Simulation summary

r2SCAN+SOC predicts that ZrTi3Pt4Pd8 (space group I4/mmm) has an average volume per atom of 15.1 Å3/atom. PET-MAD-S 1.6 (machine-learned potential) gives the Mg5PdAg4 (1 0 1) surface (space group P4/mmm) (12.7 Å film) a surface energy of 1.17 J m⁻². HSE06 gives V substituting for Nb (site 1 of 3) in Ta5Nb3C2N2 (space group P3m1) (1 in 12) (remark: doubtful: it includes the strain energy of another functional's geometry) an energy of substitution of 0.44 eV. r2SCAN+rVV10 predicts that Ta incorporated on the Zr sublattice (Ta_Zr) in Pb3Zr2TiO9 (space group Amm2) (1 in 4) (remark: doubtful: it includes the strain energy of another functional's geometry) has an energy of substitution of 1.95 eV. LDA predicts that a neutral native Ga interstitial (Ga_i) in La3CoGa3Ge2 (space group P31m) (27-atom cell) has a D(E) averaged from about 0.4 eV below to about 0.4 eV above EF of 0.523 states/eV per atom, a total spin moment per cell of 0.000 Bohr magnetons and a max. atomic spin moment ms of 0.000 Bohr magnetons. r²SCAN predicts that Ca2HfIr3 (space group P63/mmc) has a lattice parameter along the a axis of 5.709 Å, a unit cell dimension c of 8.159 Å, a density ρ of 12.05 g/cm3, a mean distance to the closest neighbouring atom of 2.769 Å and a minimum distance between any two atoms of 2.682 Å. r2SCAN+rVV10 gives the Cr2Mn (11-20) surface (space group P-3m1) (9.8 Å film) a surface energy of 3.81 J m⁻². WC predicts that the (100) surface of Pd8Au (space group I4/mmm) (8.3 Å film) has a calculated Eg of 0.00 eV.